Simulation summary

According to r2SCAN+D3(BJ), Ga2SeS (space group P-6m2) has a calculated widest gap in the density of states around E_F of 1.575 eV and a calculated HOMO-LUMO energy gap ΔE_HL of 1.575 eV. At the HSE06 level, wolframite-type magnesium tungstate shows a calculated widest gap in the density of states around E_F of 4.958 eV and a calculated HOMO-LUMO energy gap ΔE_HL of 4.958 eV. In the lab, it shows a band gap of 4.06 eV (wolframite, direct, optical absorption). At the HSE06 level, the point defect Au(Ta) in β-NOTa (space group P2₁/c) (1-in-8 replacement) shows a calculated widest gap in the density of states around E_F of 1.781 eV and a calculated HOMO-LUMO energy gap ΔE_HL of 1.781 eV. Measurements on undoped NOTa (P21/c) find a band gap of 2.4 eV. According to DD-r2SCANH, the point defect V(O) (q = 0) (6-fold site) in BaMgLa₂O₅ (barium magnesium lanthanum oxide) (space group Immm) (45-site supercell) has a calculated widest gap in the density of states around E_F of 3.345 eV, a total magnetization of the cell of 0.000 μB and a largest single-site spin moment (m_max) of 0.000 μB. According to LDA, Y2S3 (space group Pnma) has a calculated widest gap in the density of states around E_F of 0.523 eV and a calculated HOMO-LUMO energy gap ΔE_HL of 0.523 eV. In the lab, Y2S3 (monoclinic, P21/m) shows a band gap of 2.58 eV. According to HSE06, the point defect V(S) (q = 0) in ordered CuIn₀.₅Al₀.₅S₀.₅Se₁.₅ (space group P1) (40-site supercell) has a calculated widest gap in the density of states around E_F of 1.537 eV and a calculated HOMO-LUMO energy gap ΔE_HL of 1.537 eV. At the HSE06 level, Mg substituting for Sb in Li3SbS3 (space group R-3) (1 in 4) shows a calculated widest gap in the density of states around E_F of 2.083 eV, a calculated HOMO-LUMO energy gap ΔE_HL of 0.449 eV, a total magnetization of the cell of 0.981 μB and a largest single-site spin moment (m_max) of 0.153 μB. At the HSE06 level, Ba₃HfTi₂O₉ (barium hafnium titanium oxide) (space group P3̄m1) shows a calculated widest gap in the density of states around E_F of 3.705 eV and a calculated HOMO-LUMO energy gap ΔE_HL of 3.705 eV. At the HSE06 level, ScGaO3 (space group P63/mmc) shows a calculated widest gap in the density of states around E_F of 3.787 eV and a calculated HOMO-LUMO energy gap ΔE_HL of 3.787 eV. According to vdW-DF3-opt2, the point defect V(S) (q = 0) in YAgS₂ (yttrium silver sulfide) (space group P4̄2₁m) (32-site supercell) has a calculated widest gap in the density of states around E_F of 1.506 eV and a calculated HOMO-LUMO energy gap ΔE_HL of 1.506 eV. At the DD-RSH-CAM level, HgZnS2 (space group P-4m2) shows a calculated widest gap in the density of states around E_F of 1.871 eV and a calculated HOMO-LUMO energy gap ΔE_HL of 1.871 eV. According to PBEsol, 21R-silicon carbide has a calculated widest gap in the density of states around E_F of 1.743 eV and a calculated HOMO-LUMO energy gap ΔE_HL of 1.743 eV. As measured, it has a band gap of 2.86 eV (21R, exciton energy gap, at 4.2 or 6 K). According to r2SCAN, Tl2Pd3Se4 (space group Fmmm) has a calculated widest gap in the density of states around E_F of 0.297 eV and a calculated HOMO-LUMO energy gap ΔE_HL of 0.297 eV. At the HSE06 level, the point defect Hᵢ (q = 0) in β-ferrous sulfate (48-site supercell) (remark: doubtful) shows a calculated widest gap in the density of states around E_F of 1.897 eV. At the HSE06 level, the point defect V(S) (q = 0) (site 2 of 4) in Cd₅MgS₄Te₂ (space group P3m1) (36-site supercell) shows a calculated widest gap in the density of states around E_F of 1.145 eV and a calculated HOMO-LUMO energy gap ΔE_HL of 1.145 eV. At the LDA level, the point defect Oᵢ (q = 0) in ScGa₃Al₂N₆ (scandium gallium aluminum nitride) (space group P4̄m2) (48-site supercell) shows a calculated widest gap in the density of states around E_F of 2.456 eV and a calculated HOMO-LUMO energy gap ΔE_HL of 2.456 eV. At the B1WC level, F₂Mn₂OSe₂Sr₂ (space group I4/mmm) shows a calculated widest gap in the density of states around E_F of 2.393 eV, a calculated HOMO-LUMO energy gap ΔE_HL of 2.393 eV and a largest single-site spin moment (m_max) of 4.390 μB. At the PBEsol level, the point defect I(Br) in a sheet of C₃NH₅Br (16.7% I doping) shows a calculated widest gap in the density of states around E_F of 3.534 eV and a calculated HOMO-LUMO energy gap ΔE_HL of 3.534 eV. At the HSE06 level, ordered Mg₀.₂₅Cd₀.₇₅S₀.₇₅Te₀.₂₅ (space group Cm) shows a calculated widest gap in the density of states around E_F of 1.473 eV and a calculated HOMO-LUMO energy gap ΔE_HL of 1.473 eV. According to r2SCAN+rVV10, Al₂Cs₂O₇Sb₂ (space group P3̄m1) has a calculated widest gap in the density of states around E_F of 3.940 eV and a calculated HOMO-LUMO energy gap ΔE_HL of 3.940 eV. At the RS-DDH level, the point defect Ga(Nb) in layered lithium niobite (1-in-8 replacement) (remark: doubtful) shows a calculated widest gap in the density of states around E_F of 0.586 eV. At the HSE06 level, the point defect Se(Ag) (q = 0) in RaAg₂SnSe₄ (radium silver tin selenide) (space group I222) (32-site supercell) shows a calculated widest gap in the density of states around E_F of 1.139 eV and a calculated HOMO-LUMO energy gap ΔE_HL of 0.000 eV. At the HSE03 level, AgF₆KSi (space group P312) shows a calculated widest gap in the density of states around E_F of 5.084 eV and a calculated HOMO-LUMO energy gap ΔE_HL of 5.084 eV. According to WC, chalcopyrite ZnSiP2 (space group I-42d) has a calculated widest gap in the density of states around E_F of 1.172 eV and a calculated HOMO-LUMO energy gap ΔE_HL of 1.172 eV. Experimentally, ZnSiP2 (I-42d) has a band gap of 2.2 eV (approximate value). At the r2SCAN level, a neutral Li vacancy in LiSc2NbN4 (space group Fmm2) (32-atom cell) (remark: doubtful: the moment doesn't fit the electron count, so bands are partly filled on this k-mesh) shows a calculated widest gap in the density of states around E_F of 0.689 eV and a calculated HOMO-LUMO energy gap ΔE_HL of 0.000 eV. According to HSEsol, Rb₂Mn₃O₄ (rubidium manganese oxide) (space group P1̄) (remark: not the ground state) has a calculated widest gap in the density of states around E_F of 1.276 eV, a calculated HOMO-LUMO energy gap ΔE_HL of 1.276 eV and a largest single-site spin moment (m_max) of 4.222 μB. According to HSE06, Sb substituting for Te (site 2 of 3) in Cd2Zn2SeTe3 (space group P3m1) (1 in 12) has a calculated widest gap in the density of states around E_F of 0.536 eV and a calculated HOMO-LUMO energy gap ΔE_HL of 0.000 eV. At the HSE06 level, the point defect Re(Ge) in Ge₂N₂O (space group Cmc2₁) (8.33% Re doping) shows a calculated widest gap in the density of states around E_F of 2.140 eV, a calculated HOMO-LUMO energy gap ΔE_HL of 1.761 eV, a total magnetization of the cell of 1 μB and a largest single-site spin moment (m_max) of 0.455 μB. At the HSE12 level, the point defect V(O) (q = 0) (site 1 of 3) in a sheet of arsenic trioxide (20-site supercell) shows a calculated widest gap in the density of states around E_F of 4.217 eV and a calculated HOMO-LUMO energy gap ΔE_HL of 4.217 eV. At the r2SCAN0 level, LiAgCl2 (space group P-4m2) shows a calculated widest gap in the density of states around E_F of 5.066 eV and a calculated HOMO-LUMO energy gap ΔE_HL of 5.066 eV. According to HSE06, β-nickel pyrophosphate (remark: not the ground state) has a calculated widest gap in the density of states around E_F of 4.960 eV, a calculated HOMO-LUMO energy gap ΔE_HL of 4.960 eV and a largest single-site spin moment (m_max) of 1.787 μB. According to GW (G₀W₀@HSE06), Hf substituting for Sr in double perovskite Sr2AlTaO6 (space group Fm-3m) (1 in 8) has a calculated widest gap in the density of states around E_F of 3.231 eV and a calculated HOMO-LUMO energy gap ΔE_HL of 2.564 eV.